| Crystal | Space group | System | Theory | Remark | Result |
|---|---|---|---|---|---|
| VAl<sub>3</sub> (101) | No. 139 | stepped D0₂₂ slab (17.0 Å), surface mesh 4.89 × 7.21 Å with 74° between the cell edges, Al atom 0.69 Å below the uppermost atom | r2SCAN | r2SCAN probably overstates the clean faces' magnetism | q<sub>Bader</sub> 0.02 e; minimum Al-Al distance 2.679 Å; on-site magnetic moment m 0.06 Bohr magnetons |
| CaF<sub>2</sub> (100) | No. 225 | fluorite structure, 16.3 Å slab, stepped cleavage, lateral cell 3.84 Å by 7.69 Å, fluorine atom (F) lying 2.46 Å under the outermost atom | r2SCAN | may depend on the slab's thickness | q<sub>Bader</sub> -0.85 e; shortest fluorine-calcium distance 2.322 Å |
| AlN (0001) | No. 186 | wurtzite, 19.9 Å thick slab, stepped cleavage in a 6.21 × 6.21 Å surface cell with a 60° cell angle, N atom 0.83 Å beneath the topmost atom of one of the two surfaces | r2SCAN | may depend on the slab's thickness | q<sub>Bader</sub> -2.37 e; shortest nitrogen-aluminum distance 1.862 Å |
| ZnO (0001) | No. 186 | wurtzite, 20.9 Å thick slab, stepped cleavage in a 6.48 × 6.48 Å surface cell with a 60° cell angle, Zn atom 1.24 Å beneath the topmost atom of one of the two surfaces | r2SCAN | may depend on the slab's thickness | q<sub>Bader</sub> 1.31 e; shortest zinc-oxygen distance 2.022 Å |
| WC (01-12) | No. 187 | WC prototype, 16.1 Å slab, stepped termination, in-plane cell 5.79 × 5.82 Å, on one of the two slab faces, C atom lying 1.48 Å below the outermost atom | r2SCAN | r2SCAN probably overstates the clean faces' magnetism | q<sub>Bader</sub> -1.44 e; shortest carbon-tungsten distance 2.107 Å |
| HfB<sub>2</sub> (10-10) | No. 191 | AlB<sub>2</sub>-type, stepped cut, 16.3 Å slab, 4.69 × 4.69 Å cell with a 96° angle, one face, B 1.72 Å deeper than the outermost atom | r2SCAN | r2SCAN probably overstates the clean faces' magnetism | q<sub>Bader</sub> -0.79 e; minimum B-B distance 1.724 Å |
| Si (310) | No. 227 | 18.1 Å thick slab, stepped cut, 10.18 × 10.18 Å surface cell, γ = 115°, Si atom 0.24 Å below the topmost atom on one of the two faces | r2SCAN | - | q<sub>Bader</sub> -0.37 e; minimum Si-Si distance 2.306 Å |
| ZrB2 | P6/mmm | (10-10) surface, AlB2-type structure, 16.5 Å slab, with a stepped cut in a cell of 3.17 × 7.10 Å, for the outermost B atom | r2SCAN | r2SCAN probably overstates the clean faces' magnetism | q<sub>Bader</sub> -0.76 e; minimum B-B distance 1.666 Å; on-site magnetic moment m 0.18 Bohr magnetons |
| InSb (111) | No. 216 | outermost In atom on one side of a stepped slab, thickness 18.9 Å, in-plane cell 9.27 Å × 9.27 Å, cell angle 60° | r2SCAN | may depend on the slab's thickness | net Bader charge, the lower of its 2 different values 0.44 e; q<sub>Bader</sub> (higher of 2 distinct values) 0.49 e; shorter of the 2 distinct In–Sb nearest-neighbour distances 2.799 Å; longer of the 2 distinct In–Sb nearest-neighbour distances 2.939 Å |